Au1 Li1 in P2/m by PBE → d_min(Au–any atom) 2.624 angstrom